Calculated properties

Task: estimate the r2SCAN+rVV10 result for the short-circuited Ru/wz-AlN/Ru heterostructure with all layers (0001)-oriented (N = 16 cation planes, hexagonal close-packed Ru strained to the film, sharp interfaces, monodomain) (remark: not checked against measurements; sensitive to the k-mesh).
Answer: displacement field D in the middle of the film 135.4 μC cm⁻²